Computed values

We ran vdW-DF-cx on the (11-20) surface of Ga2NP [R3m] (5.3 Å film) and found that its ionization potential is 5.08 eV.
When the (001) surface of YNbO4 [P21] (15.8 Å film) is calculated with DFT (PBE), the ionization potential is 3.53 eV.
We ran DFT (PBEsol) on α-lithium aluminum oxide(11-20) (5.6 Å film) and found that its ionization potential is 5.96 eV.
When anatase hafnia(1 0 0) [I41/amd] (4.0 Å film) is calculated with DFT (PBEsol), the ionization potential is 7.16 eV.
We ran HSE06@PBE on an atomically thin sheet of Pt2Se3S and found that its ionization potential is 6.24 eV.
We ran DFT (PBEsol) on a neutral As vacancy in a sheet of BAs (32-atom cell) and found that its ionization potential is 5.07 eV.
When Ga3P2As(11-20) [P3m1] (7.7 Å film) is calculated with HSE06@PBE, the ionization potential is 5.58 eV.
We ran revPBE on Na2CuF4(0 1 0) [P21/c] (13.8 Å film) and found that its ionization potential is 5.11 eV.
We ran HSE06+D3(BJ) on InGa2Al2As5(11-20) [R3m] (8.2 Å film) and found that its ionization potential is 5.52 eV.
When Sb_{Bi}^{×} (next to 3 Se and 3 Te) in a sheet of BiSbSeTe2 (20-atom cell) is calculated with HSE06@PBE (remark: doubtful), the ionization potential is 5.96 eV.
When In2GaAs3(11-20) [P3m1] (4.2 Å film) is calculated with DFT-LDA, the ionization potential is 5.24 eV.
When CdHg4Se4Te(0 1 0) [Imm2] (9.0 Å film) is calculated with PBE+D3(BJ), the ionization potential is 5.25 eV.
When a thin (010)-oriented layer of BaSnS2 (about 12 Å thick, with Sr for the outermost Ba) is calculated with DFT (PBE), the ionization potential is 4.17 eV.
When an atomically thin sheet of In2TeSe [R3m] (1 layer) is calculated with PBE+D3(BJ) (remark: doubtful), the ionization potential is 5.61 eV.
When Ba2Sn(0 1 0) [Pnma] (11.1 Å film) is calculated with PBE+D3(BJ), the ionization potential is 2.44 eV.
When bismuth oxyselenide(1 0 1) [I4/mmm] (11.1 Å film) is calculated with HSE06@PBE, the ionization potential is 5.11 eV. In experiments on Bi2O2Se (I4/mmm), the ionisation energy is 5.1 eV (n-type, valence band level).
When an atomically thin sheet of WMoTeS3 is calculated with DFT (PBE) (remark: doubtful), the ionization potential is 5.62 eV.
We ran DFT-LDA on the (11-20) surface of InBP2 [R3m] (3.6 Å film) and found that its ionization potential is 5.56 eV.
We ran PBEsol+U on an atomically thin sheet of WMoO4 [Cm] (1 layer) and found that its ionization potential is 6.69 eV.
We ran DFT (PBE) on the (10-11) surface of In2S3 [R-3c] (5.5 Å film) and found that its ionization potential is 6.10 eV.
When a (110) film of GaN (about 8 Å thick, with Al for the outermost Ga) is calculated with HSE06@PBE, the ionization potential is 6.22 eV.
We ran DFT-LDA on the (110) surface of MgO [Fm-3m] (4.5 Å film) and found that its ionization potential is 4.36 eV. Experiment gives MgO (Fm-3m) an ionisation energy of 6.7 eV (MIES).
When InGaAlAs3(11-20) [P3m1] (8.3 Å film) is calculated with DFT (PBE), the ionization potential is 5.09 eV.
When Cd2SSe(11-20) [R3m] (8.4 Å film) is calculated with DFT (PBE), the ionization potential is 5.87 eV.